Simulation summary

[r2SCAN+rVV10] non-crystalline SiO₂ carrying 4.1 Si-CH₃ terminations per nm² of surface, surface O atom (bonded to 2 Si, and to Al of the adsorbate; 1.5 Å below the adsorbate-free surface's top heavy atom) beside intact adsorbed AlMe3, at a coverage of 0.69/nm² (remark: one small patch, and a learned potential made the glass; at best metastable, as a reacted form is lower): min. O-Si bond distance = 1.64 Å, longest O–Si bond = 1.66 Å, distance from surface O to the bonded Al atom of the adsorbate = 2.11 Å